RPBE//rev-vdW-DF2 gives the reaction Al(CH3)2Cl* → Al(CH3)Cl* + CH3* on Al/Sc-terminated Al3Sc(111) precovered with 2.5 Me-amd per nm² (2.03 nm² cell, Me-amd: N,N'-dimethylacetamidinate) (remark: the layer rearranges into a higher form than its reference, and a lower one may exist; it binds differently on the clean surface; the clean surface's cell may differ in width) an energy of the transition state less that on the clean surface, both relative to the gas of 1.77 eV.
HSE06-D3(BJ)//r2SCAN+rVV10 gives the etch step Cl2(g) → Cl (held as an anion, near the surface but with no covalent bond to it) + Cl (on a further Ge and a further Si), with the surface's Ge-Si parted (the first reaction of Cl2 near the Si-Ge back bond of (*Ge)2(*GeCl)SiCl) on Si0.5Ge0.5(100)-(2×1), with one Cl on each dimer atom (near the site: one Ge that starts bonded to Si at 2.38, Ge at 2.44, Ge at 2.44 and Ge at 2.45 Å, 1.22 nm² cell) (remark: not checked against measurements; one random arrangement of the alloy) an adsorption energy before reaction (negative if bound) of -0.21 eV and a reaction energy (from the separated reactants to the product) of -0.05 eV.
HSE06 on r2SCAN geometries predicts that InGaZnO4 (space group R3m) doped with 3.1×10²¹ cm⁻³ Nb on 25% of the In sites (separate Ga and Zn layers, neutral dopants (periodic supercell), pristine r2SCAN lattice, site symmetry 3m, spin-orbit coupling excluded) (remark: not checked against measurements; another form is close in energy, and other methods may prefer it; unreliable, as the coarse k-mesh may polarize the carriers falsely; its carriers are neither clearly free nor bound) has a spin splitting of the valence band edge (minority minus majority) of 0.008 eV.
RPBE + a Boltzmann size-effect model gives rhombohedral CoPtO2 [R-3m] (monocrystalline, zero surface specularity, mean over crystallographic orientations) (remark: not checked against measurements; its bulk resistivity comes from a calculation that missed its lab check) a square-wire resistivity at 295 K (5 nm wide) of 3020 μΩ cm, a square-wire resistivity at 295 K (10 nm wide) of 1770 μΩ cm, a square-wire resistivity at 295 K (20 nm wide) of 1100 μΩ cm and a square-wire resistivity at 295 K (50 nm wide) of 677 μΩ cm.
r2SCAN-D4//ωB97X-D3(BJ) gives the reactant complex of the gas-phase reaction Mo(cyclo[CH2CHCHCHCHCHCH])(CO)2 + Si(NH2)(OSiH3)3 → MoH(NHSi(OSiH3)3)(cyclo[CH2CHCHCHCHCHCH])(CO)2 (singlet; second reactant: a molecular model of an amino group on oxide; surface modeled: silicon oxynitride) (remark: not checked against measurements) an enthalpy at 298 K relative to the separated reactants of -123.3 kJ/mol.
r2SCAN+rVV10//rev-vdW-DF2 gives HI on Al/Cu-terminated η2-CuAl(001) (axis setting b < c < a) (remark: the same calculation in rev-vdW-DF2 missed its lab check on binding energies; some starts fell apart, so it may be short-lived) a harmonic free energy of adsorption at 10 Pa (200 °C) of 0.66 eV, a harmonic free energy of adsorption at 10 Pa (300 °C) of 0.87 eV and a harmonic free energy of adsorption at 10 Pa (400 °C) of 1.08 eV.
rev-vdW-DF2 predicts that the Si/Ti-terminated C54-TiSi2(131) surface with one top-plane Ti atom replaced by Hf (indices refer to a cell with a < b < c) (remark: this method missed its lab check on pure metals) has a substitution energy (Hf taken from solid Hf, Ti returned to solid Ti) of 0.16 eV and a segregation energy (from the like site 4.6 Å deep, negative if this site is favored) of -0.17 eV.
GGA-PBEsol gives the band of the torsion of CH3 bonded to N (4 modes per cell) at the reacting site after the step Hf(NMe2)4 → Hf(NMe2)3* + NMe2* on bare Ir(111) surface (1.0 nm² supercell) (remark: not checked against measurements; the product may have lower forms) an infrared intensity (per cell, field normal to the surface) of 0.6 km/mol.